{"formula": "ferroelectric lithium tantalate", "sg": "R3c", "experimental value": "smallest direct gap = 4.9 eV (298 K)", "xc": "PBE0@PBE", "calculated smallest direct gap [eV]": 6.352}
{"formula": "Ga2SeS", "sg": "P63mc", "xc": "BLYP+D3(BJ)", "volume [Å³/atom]": 23.0}